Calculated properties

formula, space group, method, shear modulus [GPa], Young's modulus E [GPa]
BeZnNa2F6, Fm-3m, r2SCAN+U, 35.4, 95